Calculated properties

Compound & Case & Functional & Remark & O 1s binding energy shift without final-state effects, relative to the O average in the defect-free film [eV] & Defect-induced initial-state shift in the O 1s binding energy of the same atom [eV] \\
\hline
low-density amorphous InGaZnO$_4$ (5.53 g/cm³) & O atom (bonded to 1 In and 2 Zn; 2.83 Å from the defect) at interstitial H (charge -1; as H on metal; nearest metals Zn at 1.6 Å, Zn at 1.7 Å, In at 2.3 Å, Ga at 3.3 Å and Zn at 3.5 Å) & r2SCAN & not checked against measurements; a learned potential made the glass; usually not the lowest form at this charge; without the cell's charged background, about 0.2 eV higher per unit of positive charge; with the core hole its sign may differ & -0.76 & -0.05 \\